Simulation summary

[B2GP-PLYP-D3(BJ)//ωB97X-D3(BJ)] gas-phase SiH3(NH2) fragmenting into SiH2(NH2) and atomic hydrogen (remark: not checked against measurements): energy required to break the bond at T = 0 K = 3.76 eV
[PBE0-D3(BJ)//ωB97X-D3(BJ)] gas-phase FeOCl fragmenting into FeO and atomic chlorine (remark: not checked against measurements; the double hybrid and the other functionals disagree; a ground state's spin is unsure): energy required to break the bond at T = 0 K = 3.99 eV
[ωB97M-V//ωB97X-D3(BJ)] gas-phase dissociation InMe(iPr) → InMe + iPr (remark: not checked against measurements): energy required to break the bond at T = 0 K = 0.70 eV
[ωB97M-V//ωB97X-D3(BJ)] gas-phase dissociation nBuSH → CH3CH2CH2CHSH + H, parent molecule: 1-butanethiol (remark: not checked against measurements): energy required to break the bond at T = 0 K = 3.96 eV
[r2SCAN-D4//ωB97X-D3(BJ)] gas-phase GaH2(NiPr2) fragmenting into GaH(NiPr2) and atomic hydrogen (remark: not checked against measurements): energy required to break the bond at T = 0 K = 3.34 eV
[r2SCAN-D4//ωB97X-D3(BJ)] gas-phase CFClBrI fragmenting into CFClBr and atomic iodine (remark: not checked against measurements): energy required to break the bond at T = 0 K = 1.70 eV
[PBE0-D3(BJ)//ωB97X-D3(BJ)] GeCl2(PH3) → GeCl2 + PH3 (gas phase) (remark: not checked against measurements): energy required to break the bond at T = 0 K = 0.48 eV
[CCSD(T)//ωB97X-D3(BJ)] the gas-phase dissociation Si3H8 → Si2H5 + SiH3 (remark: not checked against measurements): energy required to break the bond at T = 0 K = 3.19 eV
[B2GP-PLYP-D3(BJ)//ωB97X-D3(BJ)] gas-phase dissociation SnCl2(NHMe2) → SnCl(NHMe2) + Cl (remark: not checked against measurements): energy required to break the bond at T = 0 K = 4.15 eV
[ωB97M-V//ωB97X-D3(BJ)] the gas-phase dissociation Mg(NMe2)(OH) → Mg(NMe2) + OH (remark: not checked against measurements): energy required to break the bond at T = 0 K = 4.71 eV
[PBE0-D3(BJ)//ωB97X-D3(BJ)] gas-phase dissociation SnF4(OMe2) → SnF3(OMe2) + F (remark: not checked against measurements): energy required to break the bond at T = 0 K = 4.58 eV
[B2GP-PLYP-D3(BJ)//ωB97X-D3(BJ)] the gas-phase dissociation Ru(C2Me2)(CO)4 → Ru(C2Me2)(CO)3 + CO, C2Me2: 2-butyne (remark: not checked against measurements): energy required to break the bond at T = 0 K = 0.92 eV